[LAK on r2SCAN geometries] a-InGaZnO₄ (cooling rate 270 K/ps), O atom (bonded to 1 In, 1 Ga and 2 Zn; 3.48 Å from the defect) at interstitial H (charge -1; as a hydroxyl; nearest metals Ga at 2.3 Å, Ga at 2.6 Å, In at 2.9 Å, Ga at 2.9 Å and Zn at 3.0 Å) (remark: such values missed their lab check; a learned potential made the glass; metals trap two of the electrons, and in HSE06 such forms are almost never as stable as charge +1; includes a lasting rearrangement of the glass): quadrupole coupling C_Q of ¹⁷O = 2.36 MHz
[DFT (r2SCAN)] amorphous indium gallium zinc oxide with an atomic ratio of In:Ga:Zn = 2:2:1, O atom (of a hydroxyl; neighbours Ga at 1.97 Å (which has 5 O), Zn at 2.08 Å (4 O), In at 2.32 Å (3 O); H at 0.987 Å; 0.99 Å from the defect) at interstitial H (charge -1; as a hydroxyl; nearest metals Ga at 2.4 Å, Zn at 2.4 Å, Ga at 2.6 Å, In at 2.8 Å and Zn at 2.9 Å) (remark: such values missed their lab check; a learned potential made the glass; it may ionize in a larger cell; metals trap two of the electrons, and in HSE06 such forms are almost never as stable as charge +1): quadrupole coupling C_Q of ¹⁷O = -5.12 MHz, field-gradient asymmetry η = 0.86